compound; space group; method; remark; total energy with respect to the Pmmn structure [meV atom⁻¹]
ordered Hf0.5Zr0.5O2; P21/c, no. 14; DFT (PBE); doubtful: it includes the strain energy of another functional's geometry; -19.33
Ta2O5; I4/mmm, no. 139; DFT (PBE); -; 110.1